First-principles data

* In-site-doped In2O3 (Ia-3) with [Ti]/([Ti] + [In]) = 3.12% (9.5×10²⁰ cm⁻³), neutral dopants periodically arranged on sites of symmetry 2 with 6-fold oxygen coordination, undoped lattice constants from r2SCAN, SOC omitted: HSE06 on r²SCAN geometries (remark: this method missed its lab check; another form is close in energy, and other methods may prefer it) EF − E_VBM 3.749 eV, shift of the absorption edge to higher energy 1.174 eV, optical effective mass of electrons m*_opt 0.383 mₑ, unscreened plasma energy ħω_p 1.85 eV
* In2O3 (Ia-3) with Si on 3.12% of the In sites (9.5×10²⁰ cm⁻³), periodic array of neutral dopants, site beside 6 O, at the undoped r2SCAN lattice, site symmetry -3, no spin-orbit coupling: r2SCAN (remark: the same calculation in HSE06 missed its lab check; another form is close in energy, and other methods may prefer it) EF − E_VBM 2.755 eV, shift of the absorption edge to higher energy 1.122 eV, optical effective mass of electrons m*_opt 0.397 mₑ, unscreened plasma energy ħω_p 1.82 eV
* InGaZnO4 (R3m) with Ge on 6.25% of the Zn sites (7.7×10²⁰ cm⁻³), crystal with Ga and Zn in separate layers, periodic array of neutral dopants, at the undoped r2SCAN lattice, no spin-orbit coupling: r2SCAN (remark: the same calculation in HSE06 missed its lab check) EF − E_VBM 3.131 eV, shift of the absorption edge to higher energy 1.409 eV, optical effective mass of electrons m*_opt 0.496 mₑ, unscreened plasma energy ħω_p 2.06 eV
* diamond-structure Si (Fd-3m) in which Te replaces 1.56% of the atoms (N_Te = 7.7×10²⁰ cm⁻³), without spin-orbit coupling, periodic arrangement of neutral dopant atoms, undoped bulk r2SCAN cell dimensions: r2SCAN (remark: the same calculation in HSE06 missed its lab check; the band is ill-defined at some k-points) EF − E_VBM 1.015 eV
* hexagonal ZnO (P63mc) with B substituting for 6.25% of the Zn atoms (2.6×10²¹ cm⁻³), without spin-orbit coupling, periodic arrangement of neutral dopant atoms, undoped bulk r2SCAN cell dimensions: TASK on r²SCAN geometries (remark: the same calculation in HSE06 missed its lab check; the Fermi level is uncertain) EF − E_VBM 3.237 eV, shift of the absorption edge to higher energy 1.406 eV
* SnO2 (P42/mnm) with Nb on 4.17% of the Sn sites (1.1×10²¹ cm⁻³), periodic array of neutral dopants, at the undoped r2SCAN lattice, no spin-orbit coupling: r2SCAN (remark: the same calculation in HSE06 missed its lab check; dopant states pin the Fermi level, so the carrier count is an estimate) EF − E_VBM 2.576 eV, shift of the absorption edge to higher energy 0.879 eV
* InAs (F-43m) with Si on 3.7% of the In sites (6.6×10²⁰ cm⁻³), periodic array of neutral dopants, at the undoped r2SCAN+rVV10 lattice, no spin-orbit coupling: LAK on r²SCAN geometries (remark: the same calculation in HSE06 missed its lab check; the band is ill-defined at some k-points; the Fermi level is uncertain; the sampled k-points may miss some valleys) EF − E_VBM 1.714 eV, shift of the absorption edge to higher energy 1.245 eV
* heavily As-doped 4H-SiC (P6_3mc) with 6.25% substitution on the Si sublattice (3.0×10²¹ cm⁻³), neutral dopant in a periodic supercell, quasi-cubic site with 4 C neighbors, undoped r2SCAN lattice parameters, 3m site symmetry, without SOC: r2SCAN (remark: the same calculation in HSE06 missed its lab check; another form is close in energy, and other methods may prefer it; the Fermi level is uncertain) EF − E_VBM 2.949 eV
* Bi-substituted SiGe (F-43m, Ge-site dopant fraction 6.25%, dopant concentration 1.5×10²¹ cm⁻³), periodically doped ordered alloy, neutral impurities, r2SCAN cell parameters from before doping, excluding SOC: r2SCAN (remark: the same calculation in HSE06 missed its lab check; the Fermi level is uncertain; the sampled k-points may miss some valleys) EF − E_VBM 1.040 eV
* hexagonal ZnO (P63mc) with Ge substituting for 2.78% of the Zn atoms (1.2×10²¹ cm⁻³), without spin-orbit coupling, periodic arrangement of neutral dopant atoms, undoped bulk r2SCAN cell dimensions: TASK on r²SCAN geometries (remark: the same calculation in HSE06 missed its lab check; the Fermi level is uncertain) EF − E_VBM 3.427 eV, shift of the absorption edge to higher energy 1.579 eV
* tungsten-doped R3m InGaZnO4 with a dopant concentration of 1.4×10²¹ cm⁻³ (11.1% of the gallium sites), Ga/Zn layer-ordered crystal, periodic neutral dopants on Cs sites, pristine r2SCAN cell, no SOC: HSE06 on r²SCAN geometries (remark: this method missed its lab check; another form is close in energy, and other methods may prefer it) EF − E_VBM 4.258 eV, shift of the absorption edge to higher energy 1.262 eV, optical effective mass of electrons m*_opt 0.455 mₑ, unscreened plasma energy ħω_p 2.03 eV
* heavily phosphorus-doped 4H-SiC (P6_3mc) with 1.56% carbon-site substitution (7.6×10²⁰ cm⁻³), periodically repeated neutral dopants, h site coordinated by 4 Si, r2SCAN lattice constants of the pristine host, site symmetry 3m, no SOC: LAK on r²SCAN geometries (remark: the same calculation in HSE06 missed its lab check; another form is close in energy, and other methods may prefer it) EF − E_VBM 3.205 eV, optical effective mass of electrons m*_opt 0.434 mₑ, unscreened plasma energy ħω_p 1.55 eV
* heavily P-doped 4H-SiC (P6_3mc) with 2.08% substitution on the C sublattice (1.0×10²¹ cm⁻³), periodically repeated neutral dopants, h site coordinated by 4 Si, r2SCAN lattice constants of the pristine host, site symmetry 3m, no SOC: HSE06 on r²SCAN geometries (remark: this method missed its lab check; another form is close in energy, and other methods may prefer it) EF − E_VBM 3.336 eV, optical effective mass of electrons m*_opt 0.429 mₑ, unscreened plasma energy ħω_p 1.80 eV
* heavily P-doped 4H-SiC (P6_3mc) with 2.78% substitution on the C sublattice (1.3×10²¹ cm⁻³), periodically repeated neutral dopants, h site coordinated by 4 Si, r2SCAN lattice constants of the pristine host, site symmetry 3m, no SOC: HSE06 on r²SCAN geometries (remark: this method missed its lab check; another form is close in energy, and other methods may prefer it) EF − E_VBM 3.312 eV, optical effective mass of electrons m*_opt 0.432 mₑ, unscreened plasma energy ħω_p 2.07 eV
* Si (Fd-3m) with As on 1.85% of the Si sites (9.2×10²⁰ cm⁻³), periodic array of neutral dopants, at the undoped r2SCAN lattice, no spin-orbit coupling: HSE06 on r²SCAN geometries (remark: this method missed its lab check; the Fermi level is uncertain) EF − E_VBM 1.389 eV
* In2O3 (Ia-3) with Hf on 6.25% of the In sites (1.9×10²¹ cm⁻³), periodic array of neutral dopants, site beside 6 O, at the undoped r2SCAN lattice, site symmetry 2, no spin-orbit coupling: LAK on r²SCAN geometries (remark: the same calculation in HSE06 missed its lab check; another form is close in energy, and other methods may prefer it) EF − E_VBM 3.661 eV, shift of the absorption edge to higher energy 1.771 eV, optical effective mass of electrons m*_opt 0.480 mₑ, unscreened plasma energy ħω_p 2.34 eV
* InP (F-43m) with Se on 6.25% of the P sites (1.2×10²¹ cm⁻³), periodic array of neutral dopants, at the undoped r2SCAN+rVV10 lattice, no spin-orbit coupling: HSE06 on r²SCAN geometries (remark: this method missed its lab check; the sampled k-points may miss some valleys) EF − E_VBM 2.428 eV, shift of the absorption edge to higher energy 1.171 eV, optical effective mass of electrons m*_opt 0.291 mₑ, unscreened plasma energy ħω_p 2.41 eV
* F-substituted β-Ga2O3 (C2/m, F on O sites, F/(F+O) = 2.78 at.%, 1.6×10²¹ cm⁻³), periodic neutral impurity centers of Cs symmetry, first shell of 3 Ga with 1 in tetrahedral coordination, pristine r2SCAN lattice vectors, non-SOC calculation: LAK on r²SCAN geometries (remark: the same calculation in HSE06 missed its lab check; another form is close in energy, and other methods may prefer it) EF − E_VBM 4.476 eV, shift of the absorption edge to higher energy 1.244 eV, optical effective mass of electrons m*_opt 0.486 mₑ, unscreened plasma energy ħω_p 2.12 eV
* Si-substituted InP (F-43m, In-site dopant fraction 6.25%, dopant concentration 1.2×10²¹ cm⁻³), ordered neutral dopants, r2SCAN+rVV10 lattice parameters of the pristine host, spin-orbit coupling neglected: TASK on r²SCAN geometries (remark: the same calculation in HSE06 missed its lab check; the sampled k-points may miss some valleys) EF − E_VBM 2.475 eV, shift of the absorption edge to higher energy 0.774 eV, optical effective mass of electrons m*_opt 0.326 mₑ, unscreened plasma energy ħω_p 2.28 eV
* GaN (P63mc) with O on 2.08% of the N sites (9.2×10²⁰ cm⁻³), periodic array of neutral dopants, at the undoped r2SCAN lattice, no spin-orbit coupling: r2SCAN (remark: the same calculation in HSE06 missed its lab check) EF − E_VBM 3.373 eV, shift of the absorption edge to higher energy 1.204 eV, optical effective mass of electrons m*_opt 0.427 mₑ, unscreened plasma energy ħω_p 1.72 eV
* Si3Ge in the P-4m2 structure with 0.694% substitution of Si by Sb (2.5×10²⁰ cm⁻³), ordered alloy, periodic array of neutral dopants, site beside 2 Si and 2 Ge, at the undoped r2SCAN lattice, site symmetry mm2, no spin-orbit coupling: LAK on r²SCAN geometries (remark: the same calculation in HSE06 missed its lab check; another form is close in energy, and other methods may prefer it; the sampled k-points may miss some valleys) EF − E_VBM 1.141 eV, optical effective mass of electrons m*_opt 0.447 mₑ, unscreened plasma energy ħω_p 0.880 eV
* Ge (Fd-3m) with P on 0.781% of the Ge sites (3.4×10²⁰ cm⁻³), periodic array of neutral dopants, at the undoped r2SCAN lattice, no spin-orbit coupling, conduction band edge taken at L: LAK on r²SCAN geometries (remark: the same calculation in HSE06 missed its lab check; the Fermi level is uncertain; the sampled k-points may miss some valleys) EF − E_VBM 0.970 eV, shift of the absorption edge to higher energy 0.206 eV
* 3C-SiC:P (F-43m, [P] = 3.0×10²¹ cm⁻³, 6.25% of Si sites), without spin-orbit coupling, periodic arrangement of neutral dopant atoms, undoped bulk r2SCAN cell dimensions: r2SCAN (remark: the same calculation in HSE06 missed its lab check) EF − E_VBM 2.646 eV, optical effective mass of electrons m*_opt 0.425 mₑ, unscreened plasma energy ħω_p 3.13 eV
* P-substituted SiGe (F-43m, Ge-site dopant fraction 6.25%, dopant concentration 1.5×10²¹ cm⁻³), periodically doped ordered alloy, neutral impurities, r2SCAN cell parameters from before doping, excluding SOC: r2SCAN (remark: the same calculation in HSE06 missed its lab check; the sampled k-points may miss some valleys) EF − E_VBM 1.124 eV, optical effective mass of electrons m*_opt 0.401 mₑ, unscreened plasma energy ħω_p 2.24 eV